First-principles data

At the PET-MAD-S 1.6 (machine-learned potential) level, ordered Cs0.5Li2.5Bi [#156] shows a shear modulus (VRH average) of 11.35 GPa, a Hill Young's modulus EH of 27.66 GPa, a stiffness matrix element C11 of 46.05 GPa, a stiffness matrix element C12 of 9.00 GPa, a stiffness matrix element C13 of 0.93 GPa and a stiffness matrix element C33 of 36.01 GPa. At the HISS level, Ti4RuPd [P4/mmm] shows a shear modulus (VRH average) of 95.32 GPa, a Hill Young's modulus EH of 242.5 GPa, a stiffness matrix element C11 of 341.3 GPa, a stiffness matrix element C12 of 97.96 GPa, a stiffness matrix element C13 of 118.2 GPa and a stiffness matrix element C33 of 253.0 GPa. According to PET-OMat-S (machine-learned potential), ScMo2B6 [P6/mmm] has a shear modulus (VRH average) of 172.1 GPa, a Hill Young's modulus EH of 418.7 GPa, a stiffness matrix element C11 of 511.7 GPa, a stiffness matrix element C12 of 70.79 GPa, a stiffness matrix element C13 of 182.3 GPa and a stiffness matrix element C33 of 330.5 GPa. According to PET-MAD-S 1.6 (machine-learned potential), cadmium bismuth phosphide (CdBiP) [#5] has a shear modulus (VRH average) of 16.82 GPa, a Hill Young's modulus EH of 43.06 GPa, a Poisson's ratio (Voigt–Reuss–Hill average) of 0.280, a longitudinal wave velocity of the polycrystalline aggregate of 2.825 km s⁻¹, a speed of sound (shear waves, polycrystal) of 1.561 km s⁻¹ and a θD from the mean sound velocity of 170.0 K. According to PET-OMAD-S (machine-learned potential), ordered KI0.25Cl1.75 [#1] has a shear modulus (VRH average) of 4.67 GPa, a Hill Young's modulus EH of 12.38 GPa, a frequency of the highest optical mode at Γ in the computed cell of 360.6 cm-1, an alloy formation enthalpy from the C2/m parent compounds KCl2 and KI2 of 47.99 meV per atom, a Poisson's ratio (Voigt–Reuss–Hill average) of 0.325 and a longitudinal wave velocity of the polycrystalline aggregate of 2.861 km s⁻¹. According to PET-MAD-S 1.6 (machine-learned potential), B5P2AsSb2 [#160] has a shear modulus (VRH average) of 109.6 GPa, a Hill Young's modulus EH of 258.7 GPa, a stiffness matrix element C11 of 289.3 GPa, a stiffness matrix element C12 of 65.04 GPa, a stiffness matrix element C13 of 43.19 GPa and a stiffness matrix element C33 of 332.4 GPa. At the Stillinger-Weber (force field) level, Zn2Hg2STe3 [R3m] shows a shear modulus (VRH average) of 18.15 GPa, a Hill Young's modulus EH of 48.72 GPa, a stiffness matrix element C11 of 74.44 GPa, a stiffness matrix element C12 of 38.46 GPa, a stiffness matrix element C13 of 38.14 GPa and a stiffness matrix element C33 of 84.76 GPa. According to MACE-MPA-0 (machine-learned potential), Ti4AsN2S [#187] has a shear modulus (VRH average) of 109.9 GPa, a Hill Young's modulus EH of 278.9 GPa, a stiffness matrix element C11 of 326.3 GPa, a stiffness matrix element C12 of 125.7 GPa, a stiffness matrix element C13 of 152.5 GPa and a stiffness matrix element C33 of 299.0 GPa. According to PET-OMAD-S+D3(BJ) (machine-learned potential), Sn4ZrS4Se6 [#156] has a shear modulus (VRH average) of 24.09 GPa, a Hill Young's modulus EH of 61.04 GPa, a stiffness matrix element C11 of 117.3 GPa, a stiffness matrix element C12 of 35.33 GPa, a stiffness matrix element C13 of 25.06 GPa and a stiffness matrix element C33 of 41.64 GPa. At the SevenNet-l3i5 (machine-learned potential) level, SrAg5Zn intermetallic [#119] shows a shear modulus (VRH average) of 13.38 GPa, a Hill Young's modulus EH of 37.57 GPa, a stiffness matrix element C11 of 73.12 GPa, a stiffness matrix element C12 of 65.46 GPa, a stiffness matrix element C13 of 48.70 GPa and a stiffness matrix element C33 of 122.4 GPa. At the MACE-MPA-0 (machine-learned potential) level, barium strontium hafnium oxide (BaSrHf3O8) [#8] shows a shear modulus (VRH average) of 42.39 GPa, a Hill Young's modulus EH of 112.0 GPa, a Poisson's ratio (Voigt–Reuss–Hill average) of 0.321, a longitudinal wave velocity of the polycrystalline aggregate of 4.769 km s⁻¹, a speed of sound (shear waves, polycrystal) of 2.450 km s⁻¹ and a θD from the mean sound velocity of 323.7 K. At the PET-MAD-S 1.6 (machine-learned potential) level, Na2CdThTe4 [P2/m] shows a shear modulus (VRH average) of 13.70 GPa, a Hill Young's modulus EH of 35.52 GPa, a Poisson's ratio (Voigt–Reuss–Hill average) of 0.296, a longitudinal wave velocity of the polycrystalline aggregate of 2.843 km s⁻¹, a speed of sound (shear waves, polycrystal) of 1.530 km s⁻¹ and a θD from the mean sound velocity of 160.3 K. According to MACE-MPA-0 (machine-learned potential), V2PdCu intermetallic [#123] has a shear modulus (VRH average) of 71.98 GPa, a Hill Young's modulus EH of 188.7 GPa, a stiffness matrix element C11 of 294.6 GPa, a stiffness matrix element C12 of 100.3 GPa, a stiffness matrix element C13 of 121.1 GPa and a stiffness matrix element C33 of 227.5 GPa. According to PET-OMat-S (machine-learned potential), ordered InP0.75As0.25 [#156] has a shear modulus (VRH average) of 29.29 GPa, a Hill Young's modulus EH of 74.49 GPa, a stiffness matrix element C11 of 95.68 GPa, a stiffness matrix element C12 of 38.79 GPa, a stiffness matrix element C13 of 26.99 GPa and a stiffness matrix element C33 of 112.4 GPa. At the MACE-MPA-0 (machine-learned potential) level, TiVW intermetallic [#129] shows a shear modulus (VRH average) of 44.56 GPa, a Hill Young's modulus EH of 122.7 GPa, a stiffness matrix element C11 of 264.2 GPa, a stiffness matrix element C12 of 104.3 GPa, a stiffness matrix element C13 of 114.6 GPa and a stiffness matrix element C33 of 301.3 GPa. At the PET-OMat-S (machine-learned potential) level, In4Al3As2P5 [#160] shows a shear modulus (VRH average) of 34.41 GPa, a Hill Young's modulus EH of 87.42 GPa, a stiffness matrix element C11 of 114.7 GPa, a stiffness matrix element C12 of 40.54 GPa, a stiffness matrix element C13 of 33.12 GPa and a stiffness matrix element C33 of 128.0 GPa. At the PBEsol level, chromium iron fluoride (CrFeF6) [#148] (remark: not the ground state) shows a shear modulus (VRH average) of 35.01 GPa, a Hill Young's modulus EH of 70.11 GPa, a frequency of the highest optical mode at Γ in the computed cell of 510.4 cm-1, a maximum local spin moment of 4.002 μ_B, an alloy formation enthalpy from the R-3c parent compounds CrF3 and FeF3 of -9.817 meV per atom and a Poisson's ratio (Voigt–Reuss–Hill average) of 0.001. According to Stillinger-Weber (force field), Hg5S3Te2 [I-4m2] has a shear modulus (VRH average) of 16.86 GPa, a Hill Young's modulus EH of 45.78 GPa, a stiffness matrix element C11 of 70.99 GPa, a stiffness matrix element C12 of 39.08 GPa, a stiffness matrix element C13 of 47.38 GPa and a stiffness matrix element C33 of 74.47 GPa. At the PET-OMAD-S (machine-learned potential) level, Hf3TiCN3 [#99] shows a shear modulus (VRH average) of 164.7 GPa, a Hill Young's modulus EH of 404.7 GPa, a stiffness matrix element C11 of 465.3 GPa, a stiffness matrix element C12 of 189.2 GPa, a stiffness matrix element C13 of 98.50 GPa and a stiffness matrix element C33 of 533.0 GPa. According to rigid-ion Morse (force field), ordered Ca0.8Sr0.2O [#87] has a shear modulus (VRH average) of 59.28 GPa, a Hill Young's modulus EH of 150.3 GPa, a stiffness matrix element C11 of 220.3 GPa, a stiffness matrix element C12 of 63.51 GPa, a stiffness matrix element C13 of 41.36 GPa and a stiffness matrix element C33 of 239.1 GPa. At the PET-MAD-S 1.6+D3(BJ) (machine-learned potential) level, B2NP [Pmn21] shows a shear modulus (VRH average) of 196.8 GPa, a Hill Young's modulus EH of 458.0 GPa, a Poisson's ratio (Voigt–Reuss–Hill average) of 0.163, an empirically predicted hardness HV of 29.72 GPa, a longitudinal wave velocity of the polycrystalline aggregate of 12.33 km s⁻¹ and a speed of sound (shear waves, polycrystal) of 7.820 km s⁻¹. At the PET-OMAD-S+D3(BJ) (machine-learned potential) level, ordered AlP0.8As0.2 [#119] shows a shear modulus (VRH average) of 40.89 GPa, a Hill Young's modulus EH of 105.6 GPa, a stiffness matrix element C11 of 147.5 GPa, a stiffness matrix element C12 of 38.81 GPa, a stiffness matrix element C13 of 66.16 GPa and a stiffness matrix element C33 of 119.8 GPa. According to HSE06, Ba2BiSbO5 [#4] has a shear modulus (VRH average) of 22.24 GPa, a Hill Young's modulus EH of 56.96 GPa, a frequency of the highest optical mode at Γ in the computed cell of 661.8 cm-1, an alloy formation enthalpy from the P21/c parent compounds Ba2Bi2O5 and Ba2Sb2O5 of -6.543 meV per atom, a Poisson's ratio (Voigt–Reuss–Hill average) of 0.281 and a longitudinal wave velocity of the polycrystalline aggregate of 3.264 km s⁻¹. According to PBEsol, Li2PbGeSeS3 [#8] has a shear modulus (VRH average) of 19.40 GPa, a Hill Young's modulus EH of 50.39 GPa, a frequency of the highest optical mode at Γ in the computed cell of 383.0 cm-1, an alloy formation enthalpy from the I-42m parent compounds Li2PbGeSe4 and Li2PbGeS4 of 2.442 meV per atom, a Poisson's ratio (Voigt–Reuss–Hill average) of 0.299 and a longitudinal wave velocity of the polycrystalline aggregate of 3.819 km s⁻¹.